Simulation summary

## copper dialuminide (I4/mcm), Ni dissolved, rich limits set by the pure elements or spontaneous vacancies, ignoring other compounds
DFT (r2SCAN) results
remark: this method missed its lab check
Cu-rich equilibrium activation enthalpy of diffusion via V_Al, with its most stable site as the zero of energy: 2.74 eV
activation energy for Al-vacancy-mediated diffusion at equilibrium under Al-rich conditions, referenced to the most stable site: 3.69 eV